Simulation summary

We ran r²SCAN + Landauer transport on Cu at the Σ7 (321)[-111] symmetric tilt grain boundary in fcc Al (substituting for Al, 0.84 solute atoms per nm²) (remark: this method missed its lab check on pure metals' clean boundaries; may not be converged) and found that its specific resistance added to the clean boundary's is 0.009 fΩ m², its specific resistance is 0.384 fΩ m², its mean electron reflection probability is 35.0 % and its Landauer conductance per area is 0.9096 ×10¹⁵ S/m².
We ran LAK + Landauer transport on B at the Σ7 (21-30)[0001] symmetric tilt grain boundary in hcp Ru (interstitial, 1.64 solute atoms per nm²) (remark: the same calculation in r2SCAN missed its lab check on pure metals' clean boundaries; may not be converged) and found that its specific resistance added to the clean boundary's is 0.044 fΩ m², its specific resistance is 0.622 fΩ m², its mean electron reflection probability is 47.8 % and its Landauer conductance per area is 0.7677 ×10¹⁵ S/m².
We ran PBEsol + Landauer transport on the O impurity in a Σ3(110) twist boundary of BCC Mo (interstitial, 1.19 solute atoms per nm²) (remark: the same calculation in r2SCAN missed its lab check on pure metals' clean boundaries; may not be converged) and found that its specific resistance added to the clean boundary's is 0.079 fΩ m², its specific resistance is 0.821 fΩ m², its mean electron reflection probability is 49.5 % and its Landauer conductance per area is 0.6038 ×10¹⁵ S/m².
We ran LAK + Landauer transport on the MnP-type NiSi (110) twin boundary with Al in place of Ni (1.47 solute atoms per nm²) (remark: the same calculation in r2SCAN missed its lab check on pure metals' clean boundaries; may not be converged) and found that its specific resistance added to the clean boundary's is 0.040 fΩ m², its specific resistance is 1.23 fΩ m², its mean electron reflection probability is 42.4 % and its Landauer conductance per area is 0.3453 ×10¹⁵ S/m².
We ran r²SCAN + Landauer transport on Cu at the Σ11 (113)[1-10] symmetric tilt grain boundary in fcc Rh (substituting for Rh, 2.78 solute atoms per nm²) (remark: this method missed its lab check on pure metals' clean boundaries; may not be converged) and found that its specific resistance added to the clean boundary's is 0.088 fΩ m², its specific resistance is 0.282 fΩ m², its mean electron reflection probability is 40.0 % and its Landauer conductance per area is 1.418 ×10¹⁵ S/m².
We ran r²SCAN + Landauer transport on the carbon-containing Σ = 7 (321)[-111] symmetrical tilt boundary in face-centred cubic Ir (interstitial, 3.62 solute atoms per nm²) (remark: this method missed its lab check on pure metals' clean boundaries; the functionals differ widely on the added resistance; may not be converged) and found that its specific resistance added to the clean boundary's is -0.079 fΩ m², its specific resistance is 0.676 fΩ m², its mean electron reflection probability is 57.5 % and its Landauer conductance per area is 0.8513 ×10¹⁵ S/m².
When Mn-decorated Σ5 (310)[001] symmetric tilt GB in face-centred cubic Cu (substituting for Cu, 4.95 solute atoms per nm²) is calculated with r²SCAN + Landauer transport (remark: this method missed its lab check on pure metals' clean boundaries; the functionals differ widely on the added resistance; what a magnetic solute adds depends strongly on the functional; may not be converged), the specific resistance added to the clean boundary's is 0.047 fΩ m², the specific resistance is 0.200 fΩ m², the mean electron reflection probability is 18.6 % and the Landauer conductance per area is 0.9319 ×10¹⁵ S/m².
When asymmetric CSL grain boundary in bcc W (Σ = 27, 35.4°, (1 -4 1)/(-11 -4 5)) with an C interstitial (site ranked 1 of 77 from the most stable by a learned potential, 0.78 solute atoms per nm²) is calculated with LAK + Landauer transport (remark: the same calculation in r2SCAN missed its lab check on pure metals' clean boundaries; the solute changed the boundary's structure), the specific resistance added to the clean boundary's is 0.075 fΩ m², the specific resistance is 1.73 fΩ m², the mean electron reflection probability (incident from the (1 -4 1) grain) is 57.3 %, the mean electron reflection probability (incident from the (-11 -4 5) grain) is 55.6 % and the Landauer conductance per area is 0.3261 ×10¹⁵ S/m².
When interstitial O at the (011) twin boundary of C54-TiSi2 (3.53 solute atoms per nm², with a the shortest axis and c the longest) is calculated with r²SCAN + Landauer transport (remark: this method missed its lab check on pure metals' clean boundaries), the specific resistance added to the clean boundary's is 0.842 fΩ m², the specific resistance is 1.67 fΩ m², the mean electron reflection probability is 50.5 % and the Landauer conductance per area is 0.3031 ×10¹⁵ S/m².
We ran LAK + Landauer transport on a CsCl-type RuAl bicrystal with P-for-Ru substitution at its Σ5 (310)[001] symmetric tilt boundary (3.55 solute atoms per nm²) (remark: the same calculation in r2SCAN missed its lab check on pure metals' clean boundaries; the solute changed the boundary's structure; may not be converged) and found that its specific resistance added to the clean boundary's is -0.15 fΩ m², its specific resistance is 2.42 fΩ m², its mean electron reflection probability is 75.9 % and its Landauer conductance per area is 0.3134 ×10¹⁵ S/m².
When Al substituting for Cu at the (211) twin boundary in θ-CuAl2 (2.71 solute atoms per nm²) is calculated with LAK + Landauer transport (remark: the same calculation in r2SCAN missed its lab check on pure metals' clean boundaries; may include another fault beside the boundary; may not be converged), the specific resistance added to the clean boundary's is 0.057 fΩ m², the specific resistance is 1.00 fΩ m², the mean electron reflection probability is 48.3 % and the Landauer conductance per area is 0.4813 ×10¹⁵ S/m².
When Sn on the Al site at the Σ3 (112)[1-10] symmetric tilt grain boundary of CsCl-type NiAl (2.49 solute atoms per nm²) is calculated with LAK + Landauer transport (remark: the same calculation in r2SCAN missed its lab check on pure metals' clean boundaries; may not be converged), the specific resistance added to the clean boundary's is 0.026 fΩ m², the specific resistance is 0.332 fΩ m², the mean electron reflection probability is 25.7 % and the Landauer conductance per area is 0.7764 ×10¹⁵ S/m².
We ran r²SCAN + Landauer transport on Si_Co substitution at the Σ11 (113)[1-10] STGB in CaF2-type CoSi2 (1.07 solute atoms per nm²) (remark: this method missed its lab check on pure metals' clean boundaries; the solute hardly binds there; the solute's site lies off the boundary plane; may not be converged) and found that its specific resistance added to the clean boundary's is 0.030 fΩ m², its specific resistance is 2.01 fΩ m², its mean electron reflection probability is 61.7 % and its Landauer conductance per area is 0.3068 ×10¹⁵ S/m².